With MACE-MPA-0 (machine-learned potential), we obtain for ordered Sc0.5In0.5N (space group R-3m) a mean atomic volume of 12.2 Å^3/atom.

Measurements on the (001) surface of Ni (Fm-3m) find a work function of 5.22 eV ((001) face). Calculations on the (001) surface of Ni (space group Fm-3m) (10.4 Å film) with rSCAN yield a work function of 5.09 eV.

With GGA-PBE, we obtain for HfGeO4 (space group P2/c) a theoretical min. direct gap of 3.586 eV.

Calculations on a (100)-oriented Li2PbGeS4 surface (space group I-42m) (thickness t = 13.0 Å) with GGA-PBEsol yield an E_vac − E_VBM of 6.23 eV.